DFT results

compound, symmetry, system, theory, remark, result, observed
F3Li3O3W, "R3, #146", -, hybrid DFT (HSE06), -, computed band-gap energy 5.82 eV, -
Na2SnF6, P42/mnm, -, DFT (r2SCAN), -, unit cell dimension a 5.023 Å; unit-cell parameter c 10.05 Å, "a = 5.06, c = 10.11 Å (trirutile)"
Ag3Al6Zn, "P-3m1, #164", -, DFT-PBEsol, -, density of states within about 0.4 eV of the Fermi energy 0.329 states/eV per atom, -
AsCdGeP, "Cc, #9", "(010) surface, slab thickness = 12.4 Å", DFT (LDA), doubtful: it includes the strain energy of another functional's geometry, surface energy 0.74 J/m2, -
Ni2Pd9Te, "P4/mmm, #123", "neutral Te-on-Pd antisite defect (TePd) (site 4 of 4), simulation box of 24 atoms", hybrid DFT (HSE06), doubtful, total spin magnetic moment of the cell 7.191 μB, -
BeMgSe2, "Cm, #8", "Cl-for-Se substitution (ClSe) (next to 1 Be), substitution level 1/24", r²SCAN+D3(BJ)-ATM, doubtful: it includes the strain energy of another functional's geometry, substitutional energy 0.95 eV, -
Pb5SnS4Se2, P-3m1, "(10-10) surface, 3.6 Å film", WC, -, valence band maximum below the vacuum level 4.04 eV, -
Mg2SeTe, R3m, "(11-20) surface, 6.6 Å film", revTPSS, doubtful: it includes the strain energy of another functional's geometry, surface energy 0.40 J/m2, -
Ir2La6RhRu, "R3, #146", -, BEEF-vdW, -, density of states within about 0.4 eV of the Fermi energy 0.595 states/eV per atom, -
CrVO4-type InO4P, -, "Hg-for-In substitution (HgIn), substitution level 1/8", DFT (r2SCAN), -, total spin magnetic moment of the cell 1 μB; highest spin magnetic moment among all atomic sites 0.193 μB, -
Ca3Mg2Ag, P4/mmm, "Mn substituting for Mg, 1 in 8", DFT-PBEsol, -, substitutional energy 1.68 eV, -
C3Cr2Ti2, "C2/m, #12", "(001) surface, slab thickness = 9.6 Å", DFT (r2SCAN), "doubtful: the cells may be in different spin or electronic states, so their differences needn't come from the stated change", density of states within about 0.2 eV of the Fermi energy 0.435 states/eV per atom, -